First-principles data

Within PBEsol + Boltzmann transport with a constant mean free path, YPdTl [P6̄2m, No. 189] (r2SCAN structure) (remark: the same calculation in r2SCAN missed its lab check; a component's sign depends on the scattering that is assumed; so anisotropic that a polycrystal's value can lie far from the mean) is found to have an ordinary low-field Hall coefficient RH for B ∥ a at 295 K (negative for electrons) of 0.743 ×10⁻¹⁰ m³/C, an initial slope dρ_H/dB of the ordinary Hall resistivity at 295 K for B ∥ c (negative if electron-like) of 2.78 ×10⁻¹⁰ m³/C and an orientationally averaged weak-field ordinary Hall coefficient at 295 K of 1.42 ×10⁻¹⁰ m³/C.

IrTe₂ [C2/m, No. 12] (r2SCAN structure, axes b < c < a) was studied in r2SCAN+SOC + Boltzmann transport with a constant relaxation time (remark: the same calculation in r2SCAN missed its lab check on Hall coefficients for a constant mean free path; so anisotropic that a polycrystal's value can lie far from the mean), where its orientationally averaged weak-field ordinary Hall coefficient at 295 K equals -2.93 ×10⁻¹⁰ m³/C.